HSE06 run on AgMg2InS4 (silver magnesium indium sulfide) [Pmn2_1] finished: computed band gap = 2.87 eV
r²SCAN run on Nb4NiGe (niobium nickel germanide) [P4/mcc] finished: spin polarisation of the current, negative for the minority spin = 0.0 %, lowest plasma frequency of any direction = 2.07 eV, highest plasma frequency of any direction = 3.21 eV, resistivity times mean free path = 17.4 10⁻¹⁶ Ω m², resistivity times mean free path, along the best axis = 11.1 10⁻¹⁶ Ω m², resistivity times mean free path, along the worst axis = 24.4 10⁻¹⁶ Ω m²
PBEsol run on YCuSe2 [P3m1] finished: mean width of the phonons, as a share of their frequency, at 300 K by the Boltzmann equation in PBEsol = 2.5 %, lattice thermal conductivity in PBEsol at 300 K in the worst direction = 3.42 W/(m K), ratio of the lattice thermal conductivity in PBEsol at 300 K in the best direction to that in the worst = 1.4, lattice thermal conductivity in its best direction at 300 K by the Boltzmann equation in PBEsol = 4.86 W/(m K), free path beyond which half of the heat is carried at 300 K by the Boltzmann equation in PBEsol = 58.9 nm, mean lattice thermal conductivity with one isotope of each element at 300 K by the Boltzmann equation in PBEsol = 4.41 W/(m K)
PBEsol run on gamma-TiAl [P4/mmm] finished: density = 3.94 g/cm³, states at Fermi level = 0.90 per eV per atom [experimental value: TiAl (γ, tetragonal, P4/mmm): density 3.84 g/cm³]
r²SCAN run on Cr3Ge [Pm-3n] finished: largest atomic moment = 2.05 μB, magnetisation = 0.00 T, size of the spin polarisation at Fermi level = 0.0 %, lead of parallel spins over the best other order = -74 meV per magnetic atom
r²SCAN run on LaCeSi2 (lanthanum cerium silicide) [Pmc2_1] finished: net moment = 0.49 μB per atom
r2SCAN+rVV10 run on Ba2BiI (barium bismuth iodide) [R-3m] finished: static permittivity = 12.3
phonons alone in PBEsol, at 300 K run on Hf2PbC (hafnium lead carbide) [P6_3/mmc] finished: mean free path of electrons at 300 K = 9.2 nm
HSE06 run on ordered Mg0.75Cd0.25S [P-43m] finished: computed band gap = 3.77 eV
r²SCAN run on marcasite-type RuP2 [Pnnm] finished: energy of formation = -0.69 eV per atom
HSE06 run on Cs2KYCl6 (cesium potassium yttrium chloride) [Fm-3m] finished: computed least direct gap = 6.62 eV
Boltzmann equation in r2SCAN run on KLiSe [P4/nmm] finished: mean lattice thermal conductivity in r2SCAN at 300 K = 3.82 W/(m K)
r2SCAN with independent particles and HSE06's gap, at 589 nm run on NaSbF6 [Fm-3m], gap: HSE06, wavelength: 589, thickness: 500 finished: refractive index at 589 nm, if that lies below the direct gap = 1.33, birefringence at 589 nm, if that lies below the direct gap = 0.000
r²SCAN run on CaPtSi (calcium platinum silicide) [P2_1/c] finished: root-mean-square Fermi velocity = 5.04 10⁵ m/s
r2SCAN with independent particles and HSE06's gap, where absorption reaches 1 per μm run on LaAgCdP2 (lanthanum silver cadmium phosphide) [P3m1], gap: HSE06, wavelength: 589, thickness: 500 (remark: by direct transitions alone, 0.44 eV above the indirect gap) finished: photon energy at which absorption reaches 1 per μm = 1.61 eV
r²SCAN run on Ta4NiSi [P4/mcc], wavelength: 633, thickness: 10 finished: least plasma energy over polarisations = 2.11 eV, reflectance at 633 nm = 55 %, plasmonic quality −ε1/ε2 at 633 nm = 0.00, lightness L* = 79, redness a* = 0.00, yellowness b* = -1